First-principles data

Formula & Symmetry & System & Theory & Remark & Result \\
\hline
Pb$_4$Zn$_2$Se$_5$Te & #164 & - & MACE-MPA-0 (machine-learned potential) & without LO-TO splitting & maximum zone-center phonon frequency (no LO-TO splitting) 167 cm^-1 \\
Hf-Pd-Cu compound Hf$_2$PdCu$_3$ & #99 & - & r²SCAN+D3(BJ)+SOC & - & DOS within ~0.2 eV of E$_F$ 0.398 states/eV per atom \\
La-Au-Ga compound La$_2$Au$_3$Ga & #25 & - & HSE06 & - & softest optical mode frequency at q = 0 (negative if unstable) 54.65 cm^-1 \\
K2CaCdBi2 & P-4m2 & on the lattice of K2CaCdSb2 & r²SCAN & - & average nearest-neighbour interatomic distance 3.267 angstrom; avg. NN distance at the Bi site (4 neighbors) 3.106 angstrom \\